DFT results

Q: What does RPBE give for S at the (20-21)[1-210] symmetric tilt grain boundary in hcp Ru (one solute atom per 0.72 nm²) (remark: the same calculation in r2SCAN missed its lab check)?
A: The segregation energy at the preferred site with respect to the substitutional position in bulk Ru (negative = exothermic) is -1.43 eV.